Si on Ga's site next to a vacancy of Ga in beta-Ga2O3 (C2/m) (charge -2, at a 4-fold site of Ga, Ci but nearly C2h symmetry) was studied in PBEsol at r²SCAN's lattice, where its average distance between the defect Si atom and 2 neighboring O atoms equals 1.756 Å.